[optB88-vdW] Ca8ZnCd3Si4 [Pm-3m]: calculated E_gap = 0.00 eV
[EV93] Mg3SSe2 [Immm]: calculated E_gap = 2.33 eV
[r²SCAN] ordered Sn₀.₃₁₂₅Ge₀.₃₁₂₅Si₀.₃₇₅ [P1], neutral V_Sn center (site 3 of 5), 32 atoms/cell: average displacement of first-nearest-neighbor atoms away from the defect site = -0.428 Å, largest displacement magnitude among host-lattice atoms = 0.656 Å
[TASK] FeSeS [P2₁/c], (010) facet, film 11.0 angstroms in thickness: ionisation energy = 4.67 eV
[TASK] calcium zirconium oxide [R3̄], (101̄1) facet, film 9.2 angstroms in thickness (remark: doubtful: the result may have an error that comes from the set-up or the analysis): calculated E_gap = 5.16 eV
[vdW-DF2] PdNi₂ [P3̄m1], (101̄0) facet, film 4.5 angstroms in thickness: N(E) within ~0.2 eV of E_F = 1.779 states/eV per atom, spin polarisation near the Fermi level = -66.34 %, maximum local spin moment = 0.769 μ_B
[GGA-PBEsol] Fe5O8 [C2/m], (100) surface, 9.5 Å film: work function = 4.37 eV
[HSE] FrMnBr₃ [P6₃/mmc], (101̄0) facet, film 6.6 angstroms in thickness (remark: not the ground state): surface formation energy = 0.08 J/m²